* monoclinic Ga4Ti5O16 (C2/m), partner: Cu(001): r2SCAN+rVV10 work of adhesion to Cu(001) (r2SCAN+rVV10) 0.91 J m⁻², wetting ratio Wad/2γ with Cu(001) (r²SCAN+rVV10) 0.22, r2SCAN+rVV10 interfacial energy with Cu(001) 1.89 J m⁻²
* cubic TaIr6Ga (Fm-3m), partner: Cu(001), face: (1 0 0): r2SCAN+rVV10 work of adhesion to Cu(001) (r2SCAN+rVV10) 4.67 J m⁻²
* tetragonal ErHf2Os3 (P4/mmm), partner: Cu(001): r2SCAN+rVV10 work of adhesion to Cu(001) (r2SCAN+rVV10) 3.89 J m⁻², wetting ratio Wad/2γ with Cu(001) (r²SCAN+rVV10) 0.95
* HfNF (C2221), partner: Cu(001): r2SCAN+rVV10 work of adhesion to Cu(001) (r2SCAN+rVV10) 0.30 J m⁻²
* orthorhombic DyNi4Si (Cmmm), partner: Cu(001): r2SCAN+rVV10 work of adhesion to Cu(001) (r2SCAN+rVV10) 3.34 J m⁻², wetting ratio Wad/2γ with Cu(001) (r²SCAN+rVV10) 0.82